BAs (F-43m) with 3.12% of the As atoms replaced by Si (1.1×10²¹ cm⁻³), regularly spaced neutral dopants, constrained to the pristine r2SCAN cell, no SO coupling
functional: HSE06 on r²SCAN geometries
remark: not checked against measurements
depth of the Fermi level below the VBM (pristine host, same hole density, compensating jellium): 0.392 eV